Computed values

GaIn6P7 (R3m), biaxially strained by -0.8% in the (0001) plane by DFT-r2SCAN -> electron band mass 0.11 m_e
NaNbO2S (P4/mmm), external pressure of 20 GPa by optB88-vdW (remark: doubtful) -> electron band mass 0.22 m_e
Ga2B2N3P (Pmm2), external pressure of 2 GPa by GLLB-SC -> electron band mass 0.37 m_e
perovskite RbMnF3 by TPSS -> electron band mass 0.47 m_e
Cd4S3Se (P3m1) by PBE+D3(BJ) -> electron band mass 0.12 m_e
α-Ge3N4, biaxially strained by +3% in the (0001) plane by DFT (LDA) -> electron band mass 0.24 m_e
LiBiHf2O6 (I-42m) by DFT-PBE -> electron band mass 0.47 m_e
InGaAlP3 (Imm2) by DFT-PBE -> electron band mass 0.13 m_e